Relaxed structures from a DFT study of randomly placed Ar atoms on Ta sites in Ta (Im-3m); 6.0 per 100 lattice sites

They can include metastable forms, forms that only their symmetry keeps from distorting, and reference structures, such as a clean host or a free molecule. Many lattices were held, and may come from another functional. Learned potentials proposed many of the starting structures, and made any amorphous part.

A periodic cell (12 Ar and 188 Ta atoms), relaxed in PBEsol with the lattice free:
200
Lattice="-3.2903 -6.5736 -13.1344 3.2873 -13.1454 6.5669 -14.8337 -1.6486 4.9347" pbc="T T T"
Ta -4.959 -8.11 -11.483
Ta -6.546 -9.905 -9.898
Ta -3.311 -9.888 -9.907
Ta -6.531 -6.631 -9.828
Ta -3.286 -6.577 -9.841
Ta -8.211 -8.237 -8.261
Ta -1.611 -14.795 -8.176
Ta -8.192 -11.453 -8.243
Ta -4.95 -11.512 -8.172
Ta -1.662 -11.513 -8.217
Ta -4.916 -8.261 -8.229
Ta -11.558 -8.227 -8.212
Ta -1.683 -8.226 -8.223
Ta -14.834 -8.145 -8.196
Ta -4.949 -4.999 -8.211
Ta -9.876 -6.662 -6.665
Ta -0.004 -19.714 -6.567
Ta -6.533 -16.454 -6.61
Ta -3.288 -13.167 -6.591
Ta -6.583 -13.142 -6.575
Ta -9.874 -9.876 -6.6
Ta -6.582 -9.872 -6.593
Ta -3.292 -9.869 -6.58
Ta -6.582 -6.604 -6.584
Ta -3.29 -6.599 -6.58
Ta -13.203 -6.542 -6.574
Ta -3.315 -16.455 -6.469
Ta -13.205 -13.207 -6.451
Ta -9.917 -13.082 -6.489
Ta -16.493 -9.841 -6.537
Ta -13.17 -9.801 -6.498
Ta -8.313 -18.063 -4.97
Ta -1.651 -14.787 -4.978
Ta -8.233 -8.252 -4.955
Ta -4.947 -8.267 -4.953
Ta -1.658 -4.955 -5.019
Ta -1.582 -18.044 -4.912
Ta -14.859 -14.817 -4.88
Ta -11.529 -14.803 -4.879
Ta -8.233 -14.808 -4.863
Ta -4.969 -14.726 -4.94
Ta -11.573 -11.518 -4.894
Ta -8.241 -11.543 -4.943
Ta -4.946 -11.521 -4.925
Ta -1.665 -11.532 -4.93
Ta -11.55 -8.282 -4.927
Ta -1.663 -8.25 -4.917
Ta -14.838 -8.213 -4.94
Ar -10.939 -4.996 -4.942
Ta -8.168 -4.957 -4.946
Ta -4.951 -4.957 -4.925
Ta -14.868 -11.507 -4.833
Ar -4.945 -18.112 -4.364
Ta 0.069 -13.122 -3.408
Ta -9.89 -9.905 -3.354
Ta -6.672 -19.793 -3.294
Ta -9.901 -19.736 -3.287
Ta -13.187 -16.436 -3.251
Ta -9.916 -16.416 -3.254
Ta -6.66 -16.387 -3.283
Ta -0.05 -16.412 -3.252
Ta -13.185 -13.171 -3.256
Ta -6.624 -13.157 -3.285
Ta -3.36 -13.178 -3.322
Ta -9.913 -13.131 -3.265
Ta -13.215 -9.877 -3.284
Ta -6.605 -9.901 -3.307
Ta -3.297 -9.888 -3.301
Ta -9.876 -6.741 -3.299
Ta -3.382 -6.688 -3.321
Ta -16.49 -6.59 -3.286
Ta -13.212 -6.586 -3.285
Ta -6.583 -6.6 -3.312
Ta -6.62 -3.32 -3.294
Ta -3.392 -3.24 -3.31
Ta -3.171 -16.321 -3.198
Ar -1.69 -5.008 -2.315
Ta -11.677 -8.271 -1.771
Ta -8.109 -8.289 -1.767
Ta -8.263 -18.088 -1.733
Ta -5.017 -14.805 -1.665
Ta -4.977 -11.552 -1.668
Ta -1.682 -11.398 -1.676
Ta -14.857 -8.252 -1.65
Ta -4.957 -8.259 -1.668
Ta -8.204 -4.942 -1.729
Ta -14.863 -18.076 -1.634
Ta -11.532 -18.066 -1.613
Ta -4.955 -18.078 -1.564
Ta -14.819 -14.788 -1.616
Ta -11.55 -14.807 -1.627
Ta -8.283 -14.803 -1.639
Ta -14.857 -11.536 -1.621
Ta -11.508 -11.503 -1.597
Ta -8.284 -11.511 -1.625
Ta -1.679 -8.299 -1.602
Ta -14.845 -4.96 -1.641
Ta -11.644 -4.971 -1.607
Ta -5.024 -4.947 -1.617
Ta -1.661 -1.578 -1.62
Ar -1.34 -14.039 -1.386
Ta -6.627 -16.397 -0.069
Ta -0.007 -9.844 -0.07
Ta -13.218 -19.706 0.028
Ta -0.012 -16.571 -0.017
Ta -9.909 -16.495 0.012
Ta -3.311 -16.47 -0.022
Ta -13.189 -16.435 0.018
Ta -9.903 -13.225 0.003
Ta -3.475 -13.184 0.032
Ta -13.154 -13.135 -0.003
Ta -6.633 -13.149 -0.007
Ta -13.244 -9.903 0.015
Ta -6.555 -9.911 -0.015
Ta -3.313 -9.904 0.003
Ar -9.893 -8.79 0.019
Ta -13.285 -6.66 0.037
Ta -3.427 -6.71 0.026
Ta -6.559 -6.609 0.003
Ar -9.863 -5.954 0.023
Ta -6.626 -3.318 -0.009
Ta -9.896 -3.195 0.013
Ta -3.451 -3.156 -0.001
Ta 0.012 -3.081 0.048
Ta 0.155 -6.725 0.107
Ar -1.658 -4.94 0.519
Ar 0.044 -13.086 0.744
Ta -11.547 -14.819 1.647
Ta -8.261 -14.762 1.632
Ta -5.001 -14.834 1.642
Ta -14.824 -11.546 1.649
Ta -11.516 -11.513 1.631
Ta -8.283 -11.503 1.598
Ta -4.997 -11.549 1.647
Ta -1.75 -8.301 1.612
Ta -4.946 -8.233 1.607
Ta -11.647 -4.957 1.647
Ta -4.997 -4.95 1.636
Ta -4.961 -1.697 1.618
Ta -8.232 -1.64 1.623
Ta -11.613 -18.093 1.655
Ta -1.764 -14.89 1.72
Ta 1.701 -14.893 1.674
Ta -1.796 -11.459 1.683
Ta -14.77 -8.329 1.668
Ta -14.767 -4.9 1.693
Ta -8.213 -4.939 1.718
Ta -11.683 -8.279 1.806
Ta -8.063 -8.261 1.802
Ta -9.908 -13.156 3.207
Ta -6.592 -9.939 3.248
Ta -13.086 -16.464 3.286
Ta -9.923 -16.479 3.274
Ta -6.629 -16.445 3.319
Ta -13.127 -13.184 3.28
Ta -6.641 -13.176 3.27
Ta -3.346 -13.171 3.265
Ta -13.181 -9.914 3.313
Ta -3.408 -9.875 3.312
Ar -0.046 -9.346 3.313
Ta -9.874 -6.705 3.345
Ta -3.215 -6.55 3.259
Ta -6.573 -6.515 3.267
Ta -0.021 -6.403 3.254
Ta -13.211 -3.269 3.292
Ta -9.866 -3.282 3.252
Ta -6.587 -3.277 3.282
Ta -0.016 -13.183 3.401
Ta -9.87 -9.905 3.373
Ta -13.149 -6.599 3.359
Ta -8.24 -14.895 4.85
Ta -11.469 -14.828 4.933
Ta -4.973 -14.81 4.918
Ta -1.71 -14.77 4.931
Ta -11.56 -11.597 4.947
Ta -4.94 -11.599 4.935
Ta -8.217 -11.483 4.871
Ta -1.699 -11.51 4.867
Ta 1.645 -11.485 4.932
Ta -8.137 -4.938 4.939
Ta -11.546 -8.315 4.954
Ta -8.322 -8.223 4.954
Ta -1.646 -8.204 4.991
Ar -10.952 -4.892 4.952
Ar -5.424 -8.213 5.105
Ta -0.035 -13.096 6.527
Ta -9.922 -16.522 6.581
Ar -9.31 -13.157 6.583
Ta -6.542 -13.168 6.57
Ta -13.141 -13.087 6.649
Ta -3.313 -13.137 6.551
Ta -13.095 -9.935 6.579
Ta -6.664 -9.939 6.615
Ta -9.897 -9.823 6.607
Ta -13.111 -6.558 6.597
Ta -11.581 -14.803 8.2
Ta -11.44 -11.535 8.245
Ta -8.231 -14.876 8.298
Ta -8.257 -11.476 8.301
Ta -9.91 -13.162 9.94

A periodic cell (12 Ar and 188 Ta atoms), relaxed in PBEsol with the lattice free:
200
Lattice="0.0017 -6.5695 -13.1228 -13.1729 -6.5782 3.2868 -6.6007 13.1812 -6.5817" pbc="T T T"
Ta -8.188 4.992 -18.073
Ta -6.596 0.042 -16.407
Ta -3.305 0.04 -16.395
Ta -9.805 3.242 -16.391
Ta -6.573 3.327 -16.431
Ta -13.33 3.372 -16.407
Ta -6.614 6.623 -16.407
Ta -16.51 -0.056 -16.324
Ar -13.132 -0.016 -15.743
Ta -14.92 -1.717 -14.753
Ta -18.122 -1.621 -14.772
Ta -8.242 -1.62 -14.773
Ta -4.939 -1.54 -14.769
Ta -14.944 1.732 -14.779
Ta -11.476 1.749 -14.775
Ta -8.217 1.668 -14.769
Ta -4.948 1.698 -14.774
Ta -8.267 4.965 -14.805
Ta -4.955 4.964 -14.768
Ta -11.483 -1.703 -14.75
Ta -18.13 1.72 -14.706
Ta -11.544 4.966 -14.664
Ta -13.208 -3.279 -13.157
Ta -16.478 0.02 -13.151
Ta -9.896 0.035 -13.157
Ta -6.687 6.523 -13.164
Ta -9.998 -6.55 -13.06
Ta -16.519 -3.276 -13.131
Ta -9.893 -3.273 -13.106
Ta -3.302 -3.204 -13.103
Ta -6.634 -3.101 -13.052
Ta -3.296 0.045 -13.116
Ta -6.611 0.057 -13.134
Ta -16.492 3.341 -13.136
Ta -13.2 3.307 -13.146
Ta -9.902 3.32 -13.127
Ta -6.611 3.298 -13.135
Ta -9.925 6.59 -13.137
Ta -0.048 -6.532 -13.022
Ta -13.192 0.039 -13.037
Ar -5.738 -6.783 -12.897
Ta -18.131 1.676 -11.576
Ta -8.376 8.184 -11.566
Ta -14.853 -8.178 -11.465
Ta -8.376 -8.214 -11.534
Ta -14.846 -4.909 -11.481
Ta -11.566 -4.894 -11.485
Ta -8.259 -4.899 -11.507
Ta -1.657 -4.886 -11.48
Ta -14.826 -1.634 -11.518
Ta -11.543 -1.619 -11.497
Ta -8.277 -1.58 -11.473
Ta -4.947 -1.601 -11.491
Ta -14.841 1.67 -11.479
Ta -11.544 1.659 -11.5
Ta -8.259 1.669 -11.509
Ta -4.956 1.677 -11.461
Ta -11.57 4.935 -11.484
Ta -8.265 4.932 -11.501
Ta -4.965 4.874 -11.548
Ta -14.831 4.961 -11.503
Ta -11.551 -8.151 -11.443
Ta -4.937 -4.732 -11.349
Ar -4.918 -8.239 -10.795
Ta -6.759 6.61 -9.962
Ta -13.216 -9.835 -9.866
Ta -9.902 -6.528 -9.857
Ta -16.466 -3.271 -9.85
Ta -13.181 -3.27 -9.862
Ta -9.915 -3.267 -9.862
Ta -16.4 -0.055 -9.883
Ta -13.175 -0.001 -9.871
Ta -9.898 0.026 -9.871
Ta -6.609 0.021 -9.859
Ta -3.297 0.022 -9.876
Ta -9.92 3.272 -9.869
Ta -16.414 3.384 -9.873
Ta -13.181 6.579 -9.901
Ta -9.901 -9.809 -9.816
Ta -13.202 -6.541 -9.829
Ta -3.213 -6.468 -9.803
Ta -6.634 -3.25 -9.844
Ta -3.274 -3.248 -9.826
Ta -13.172 3.312 -9.847
Ta -6.62 3.28 -9.832
Ta -3.31 3.292 -9.838
Ta -9.936 6.512 -9.83
Ta -6.483 9.83 -9.84
Ta -6.702 -6.46 -9.723
Ar -18.112 1.665 -8.839
Ar -4.944 5.598 -8.289
Ta -14.812 -8.187 -8.194
Ta -11.552 -8.217 -8.211
Ta -8.28 -8.209 -8.195
Ta -14.818 -4.906 -8.209
Ta -11.543 -4.931 -8.213
Ta -8.283 -4.896 -8.208
Ta -4.959 -4.91 -8.206
Ta -1.623 -4.917 -8.171
Ta -14.827 -1.643 -8.22
Ta -11.529 -1.646 -8.228
Ta -8.231 -1.642 -8.22
Ta -4.976 -1.623 -8.196
Ta -1.665 -1.615 -8.215
Ta -14.741 1.648 -8.236
Ta -11.526 1.644 -8.227
Ta -4.963 1.565 -8.232
Ta -8.232 1.654 -8.22
Ta -14.804 4.915 -8.218
Ta -8.306 4.909 -8.224
Ta -11.586 4.953 -8.192
Ta -18.106 5.065 -8.203
Ta -8.212 8.138 -8.185
Ta -11.571 8.181 -8.213
Ta -4.969 8.282 -8.208
Ta -16.343 0.003 -6.672
Ta -16.405 6.547 -6.659
Ta -13.18 -9.838 -6.558
Ta -13.176 -6.57 -6.565
Ta -9.9 -6.572 -6.569
Ta -6.604 -6.574 -6.564
Ta -13.181 -3.298 -6.589
Ta -9.882 -3.302 -6.578
Ta -6.574 -3.309 -6.57
Ta -3.333 -3.279 -6.634
Ta -13.172 -0.014 -6.595
Ta -9.91 -0.021 -6.644
Ta -6.626 -0.022 -6.559
Ta -3.296 -0.003 -6.57
Ta -13.179 3.222 -6.572
Ta -9.867 3.249 -6.576
Ta -16.51 3.26 -6.605
Ta -6.564 3.306 -6.619
Ta -3.36 3.307 -6.624
Ta -9.807 6.572 -6.592
Ta -9.85 9.831 -6.562
Ta -6.619 9.879 -6.617
Ta -0.09 -3.179 -6.534
Ta -6.631 6.56 -6.501
Ar -13.241 6.564 -5.467
Ta -11.585 -1.683 -5.081
Ta -8.222 -1.738 -4.971
Ta -1.637 -1.576 -5.03
Ta -14.876 1.632 -4.972
Ta -8.178 1.711 -4.99
Ta -4.947 1.674 -5.043
Ta -1.745 1.695 -5.027
Ta -18.15 4.831 -4.981
Ta -14.976 4.766 -4.955
Ta -11.397 4.785 -4.99
Ta -8.217 4.93 -4.959
Ta -11.344 8.211 -4.979
Ta -11.517 -8.226 -4.91
Ta -8.217 -4.966 -4.938
Ta -4.957 -4.964 -4.9
Ta -14.868 -4.911 -4.941
Ta -11.533 -4.924 -4.913
Ta -14.768 -1.665 -4.924
Ta -4.949 -1.68 -4.94
Ta -11.564 1.649 -4.947
Ta -8.232 8.231 -4.933
Ta -4.968 8.217 -4.931
Ta -14.858 8.475 -4.942
Ta -4.97 4.909 -4.831
Ar -9.346 0.081 -3.455
Ta -13.18 -6.566 -3.381
Ta -6.439 -0.106 -3.401
Ta -9.842 -6.598 -3.281
Ta -13.263 -3.361 -3.262
Ta -9.852 -3.408 -3.274
Ta -6.641 -3.368 -3.299
Ar -2.667 -3.245 -3.329
Ta -13.339 0.039 -3.31
Ta -3.422 0.1 -3.291
Ta -13.202 3.211 -3.336
Ta -16.513 3.265 -3.291
Ta -9.9 3.347 -3.283
Ta -6.629 3.333 -3.345
Ta -3.301 3.303 -3.289
Ta -9.808 6.593 -3.312
Ta -16.431 -0.008 -3.223
Ar -11.323 -1.322 -2.291
Ta -11.45 -4.981 -1.757
Ta -4.862 -1.933 -1.827
Ta -8.216 -4.978 -1.616
Ta -8.043 -1.734 -1.567
Ta -14.921 -1.643 -1.648
Ta -1.606 -1.576 -1.578
Ta -14.853 1.644 -1.636
Ar -5.642 1.702 -1.607
Ta -1.72 1.728 -1.576
Ta -11.579 1.751 -1.644
Ta -8.397 1.69 -1.514
Ar -13.311 -5.861 -0.055
Ta -9.846 -3.246 -0.065
Ta -3.082 0.006 -0.071
Ta -6.559 -3.342 -0.031
Ta -13.212 -3.03 0.011
Ta -13.207 -0.006 -0.005
Ar -11.385 -5.557 1.681

A periodic cell (12 Ar and 188 Ta atoms), relaxed in PBEsol with the lattice free:
200
Lattice="-0.0214 -6.57 13.1677 0.0065 -13.1234 -6.5758 16.5404 0.0043 -0.0246" pbc="T T T"
Ta 14.904 -11.557 -4.956
Ta 1.562 -11.491 -4.951
Ar 4.378 -11.568 -4.896
Ta 8.296 -11.517 -4.873
Ta 11.622 -11.463 -4.94
Ta 0.005 -13.142 -3.274
Ta 6.622 -13.146 -3.298
Ta 9.954 -13.139 -3.304
Ta 13.246 -13.108 -3.275
Ta 9.917 -9.863 -3.309
Ta 13.181 -9.894 -3.287
Ta 3.286 -9.789 -3.262
Ta 6.637 -9.842 -3.343
Ta 9.89 -6.544 -3.284
Ta 3.278 -13.208 -3.231
Ta 0.067 -9.959 -3.238
Ta 12.95 -6.526 -3.179
Ta 4.964 -14.764 -1.666
Ta 8.27 -14.765 -1.669
Ta 11.616 -14.745 -1.661
Ta 8.278 -11.501 -1.68
Ta 11.579 -11.5 -1.666
Ta 14.889 -11.451 -1.686
Ta 1.644 -8.202 -1.666
Ta 4.978 -8.232 -1.694
Ta 8.259 -8.198 -1.672
Ta 11.542 -8.218 -1.652
Ta 4.975 -4.938 -1.673
Ta 1.628 -14.776 -1.632
Ta 14.896 -14.737 -1.649
Ta 1.684 -11.504 -1.646
Ta 4.989 -11.487 -1.607
Ta 14.84 -8.223 -1.611
Ta 1.696 -4.916 -1.584
Ta 8.244 -4.943 -1.64
Ta 11.577 -4.929 -1.624
Ta 14.791 -4.938 -1.521
Ta 6.634 -9.865 -0.107
Ta 0.118 -9.823 -0.104
Ta 13.157 -9.831 -0.096
Ta 3.295 -6.547 -0.135
Ta 16.533 -3.297 -0.051
Ta 6.621 -16.391 -0.014
Ta 13.254 -16.393 -0.022
Ta 16.522 -16.375 -0.012
Ta 0.012 -13.108 0.001
Ta 3.324 -13.136 -0.028
Ta 6.634 -13.141 -0.029
Ta 9.922 -13.116 -0.039
Ta 13.26 -13.113 -0.011
Ta 9.883 -9.866 -0.045
Ta 3.352 -9.85 -0.048
Ta 6.622 -6.559 -0.024
Ta 9.901 -6.597 -0.016
Ta 13.218 -6.566 0.015
Ta 3.302 -3.32 0.007
Ta 6.556 -3.312 -0.019
Ta 13.264 -3.292 0.001
Ta 13.232 -0.008 -0.015
Ta 16.508 -6.601 0.066
Ar 10.038 -2.814 0.069
Ta 6.64 -0.194 0.085
Ta 8.299 -8.202 1.544
Ta 4.927 -8.142 1.477
Ta 1.697 -14.781 1.621
Ta 4.975 -14.773 1.598
Ta 8.276 -14.78 1.598
Ta 11.573 -14.773 1.558
Ta 14.909 -14.824 1.626
Ta 1.783 -11.479 1.596
Ta 5.058 -11.518 1.595
Ta 8.239 -11.503 1.611
Ta 11.474 -11.499 1.593
Ta 11.462 -8.156 1.605
Ta 1.849 -8.149 1.558
Ta 1.544 -4.927 1.561
Ta 5.022 -4.941 1.585
Ta 14.856 -4.857 1.634
Ta 1.636 -1.654 1.629
Ta 14.892 -1.643 1.628
Ar 14.901 -8.946 1.729
Ta 11.598 -4.973 1.692
Ta 8.263 -4.941 1.655
Ta 4.96 -1.738 1.662
Ta 8.226 -1.643 1.687
Ta 11.653 -1.599 1.709
Ar 14.903 -11.545 2.603
Ta 9.825 -16.493 3.109
Ta 6.618 -16.392 3.171
Ta 13.304 -16.38 3.23
Ta 6.641 -13.201 3.245
Ta 9.916 -13.151 3.249
Ta 3.418 -13.14 3.241
Ta 12.81 -9.726 3.218
Ta 0.018 -16.438 3.289
Ta 3.333 -16.436 3.274
Ta 0.227 -13.265 3.297
Ta 13.017 -13.284 3.288
Ta 3.345 -9.877 3.266
Ta 9.921 -9.861 3.259
Ta 0.516 -9.638 3.25
Ar 6.466 -9.181 3.277
Ta 13.245 -6.566 3.296
Ta 16.404 -6.565 3.301
Ta 6.677 -6.478 3.277
Ta 9.903 -6.54 3.289
Ar 3.217 -5.953 3.299
Ta 6.621 -3.303 3.281
Ta 13.229 -3.272 3.287
Ta 16.524 -3.283 3.273
Ta 3.273 -3.209 3.287
Ta 9.935 -3.29 3.353
Ta 14.95 -14.81 4.843
Ta 1.648 -18.071 4.945
Ta 4.883 -18.091 4.882
Ta 11.633 -18.141 4.938
Ta 14.897 -18.031 4.947
Ar 11.331 -15.576 4.895
Ta 1.78 -14.839 4.869
Ta 5.011 -14.797 4.905
Ta 8.218 -14.728 4.902
Ta 1.845 -11.478 4.891
Ta 5.079 -11.503 4.912
Ta 8.227 -11.493 4.873
Ta 11.436 -11.473 4.911
Ta 11.514 -8.165 4.945
Ta 8.275 -4.909 4.913
Ta 11.595 -4.913 4.918
Ta 14.867 -4.901 4.924
Ar 7.586 -18.103 4.955
Ta 8.324 -8.197 4.988
Ta 1.733 -8.148 5.019
Ta 14.881 -8.108 5.04
Ta 1.534 -4.88 5.007
Ta 5.018 -4.9 4.993
Ta 4.904 -8.124 5.062
Ar 14.879 -10.844 5.264
Ta 12.733 -13.393 6.297
Ta 0.338 -13.195 6.297
Ta 3.337 -16.396 6.505
Ta 3.393 -13.14 6.531
Ta 6.637 -13.125 6.544
Ta 9.932 -19.556 6.596
Ta -0.004 -16.433 6.567
Ta 9.841 -13.13 6.575
Ta 6.629 -9.854 6.638
Ta 3.396 -9.815 6.561
Ta 9.87 -9.837 6.57
Ta 6.616 -6.568 6.571
Ta 9.929 -6.548 6.579
Ta 13.214 -6.548 6.582
Ta 16.518 -6.536 6.571
Ta 3.307 -3.304 6.566
Ta 9.927 -3.285 6.555
Ta 9.799 -16.491 6.686
Ta 13.405 -16.404 6.728
Ta 6.61 -16.328 6.675
Ta 0.252 -9.769 6.653
Ta 12.969 -9.73 6.666
Ta 3.307 -6.524 6.681
Ar 14.696 -12.23 7.608
Ta 1.814 -14.819 8.144
Ta 1.834 -11.465 8.129
Ta 8.262 -4.962 8.124
Ta 8.233 -14.789 8.217
Ta 4.987 -14.715 8.204
Ta 4.998 -11.484 8.207
Ta 8.229 -11.494 8.221
Ta 11.451 -11.496 8.207
Ta 4.961 -8.233 8.226
Ta 8.258 -8.197 8.236
Ta 14.874 -8.144 8.226
Ta 1.627 -4.918 8.228
Ta 4.993 -4.934 8.223
Ta 11.578 -4.922 8.22
Ta 14.878 -4.91 8.221
Ta 11.469 -14.781 8.255
Ta 1.697 -8.172 8.268
Ta 11.527 -8.176 8.265
Ar 15.291 -14.575 8.847
Ar 16.44 -12.239 9.729
Ta 3.364 -13.162 9.839
Ta 9.896 -9.86 9.815
Ta 6.596 -6.679 9.801
Ta 6.632 -13.141 9.859
Ta 3.303 -9.871 9.886
Ta 6.595 -9.865 9.874
Ta 13.181 -9.86 9.869
Ta -0.014 -9.664 9.852
Ta 3.295 -6.586 9.894
Ta 9.927 -6.59 9.871
Ta 13.233 -6.556 9.865
Ta 16.517 -6.553 9.88
Ta 8.239 -8.333 11.465
Ta 1.626 -8.237 11.518
Ta 4.946 -8.236 11.51
Ta 11.603 -8.17 11.468
Ta 14.856 -8.205 11.488
Ta 3.265 -6.682 13.083
Ta 16.512 -6.583 13.124
